DFT results

FeCoNi2 [Pmm2]; DFT-PBE; largest Ni–ligand distance in the first coordination shell 2.591 Å
PdNiSi2 [Pmc21], +1% biaxial strain in the (100) plane; DFT-PBEsol; largest Ni–ligand distance in the first coordination shell 2.433 Å; strain perpendicular to the (100) plane -1.371 %
AlNiTi [Amm2], uniaxial [010] strain of +3%; DFT (LDA); largest Ni–ligand distance in the first coordination shell 2.868 Å; mean lateral strain ε_lat -0.622 %
NiPdPtFe [Cmmm], ε_biax = +1.5% in the (001) plane; DFT-PBE; largest Ni–ligand distance in the first coordination shell 2.861 Å; strain perpendicular to the (001) plane -1.098 %
Ni₄La₃Si₄ [Immm], ε_biax = +0.5% in the (001) plane; DFT-PBEsol; largest Ni–ligand distance in the first coordination shell 2.356 Å; strain perpendicular to the (001) plane -0.491 %
NiFe₅ [Cmmm]; DFT-PBE; largest Ni–ligand distance in the first coordination shell 2.488 Å
AlNiLi₂O₄ [C2/m], ε_biax = -0.75% in the (001) plane; DFT-PBEsol; largest Ni–ligand distance in the first coordination shell 1.960 Å; strain perpendicular to the (001) plane 0.450 %
PdNiGe2 [Pmn21]; DFT-PBE; largest Ni–ligand distance in the first coordination shell 2.946 Å
NiSbTe₄ [P2/m], uniaxial [100] strain of -0.8%; PBE+D3(BJ); largest Ni–ligand distance in the first coordination shell 2.637 Å
Cu₆Ni₂Pt₃Co [Pmm2], ε_biax = +2.4% in the (100) plane; DFT-PBEsol; largest Ni–ligand distance in the first coordination shell 2.676 Å; strain perpendicular to the (100) plane -1.797 %
Ni₈PtFe₃ [Pmmm]; DFT-PBEsol; largest Ni–ligand distance in the first coordination shell 2.575 Å
Sn₂NiCu₃Ag₂ [Amm2]; DFT-PBEsol; largest Ni–ligand distance in the first coordination shell 2.969 Å
orthorhombic NiGe, ε_biax = +0.8% in the (010) plane; DFT-PBE; largest Ni–ligand distance in the first coordination shell 2.831 Å; strain perpendicular to the (010) plane -0.996 %
NiFeB₂ [Pmn2₁], uniaxial [100] strain of +1.5%; DFT-PBE; largest Ni–ligand distance in the first coordination shell 2.206 Å; mean lateral strain ε_lat -0.555 %
NiPd₅Ge₃ [Amm2], ε_biax = -1.6% in the (001) plane; DFT-r2SCAN; largest Ni–ligand distance in the first coordination shell 2.391 Å; strain perpendicular to the (001) plane 2.100 %
Ni₈FeMn₇ [Fmmm], uniaxial [100] strain of -0.5%; DFT-PBE; largest Ni–ligand distance in the first coordination shell 3.103 Å; mean lateral strain ε_lat 0.203 %
Ni₅Co₃B₄ [Amm2]; DFT-PBE; largest Ni–ligand distance in the first coordination shell 2.714 Å
Sc3NiSi3 [C2/m], -3% biaxial strain in the (001) plane; DFT-PBEsol; largest Ni–ligand distance in the first coordination shell 2.408 Å; strain perpendicular to the (001) plane 2.112 %
ZrNiSi2 [Pmn21]; DFT-PBE; largest Ni–ligand distance in the first coordination shell 2.643 Å
ZnNiMg [Imma], under 12 GPa; DFT-PBEsol; largest Ni–ligand distance in the first coordination shell 2.816 Å; relative change in volume ΔV/V_0 -8.666 %
ordered NiGe₀.₅Si₀.₅ [Pmc2₁], ε_biax = +1.5% in the (001) plane; DFT-PBEsol; largest Ni–ligand distance in the first coordination shell 2.782 Å; strain perpendicular to the (001) plane -1.275 %
PdNiLi₄As₄ [C2/m], ε_biax = +1% in the (001) plane; DFT-PBEsol; largest Ni–ligand distance in the first coordination shell 2.770 Å; strain perpendicular to the (001) plane -0.406 %
Cu₄Ni [C2/m], ε_biax = +1% in the (100) plane; DFT (LDA); largest Ni–ligand distance in the first coordination shell 2.505 Å; strain perpendicular to the (100) plane -0.976 %
Sn₈AuNi [C222], uniaxial [010] strain of -1.5%; DFT-PBEsol; largest Ni–ligand distance in the first coordination shell 2.700 Å; mean lateral strain ε_lat 0.364 %